the reaction cyclo[C(CH2CH3)CH2CH2CH2CH]* → cyclo[C(CH2CH3)CH2CH2CHCH]* + H* on Mo(110) was studied in r2SCAN+rVV10//rev-vdW-DF2 (remark: not checked against measurements), where its reaction energy E_rxn, non-interacting separate adsorbates equals -0.59 eV.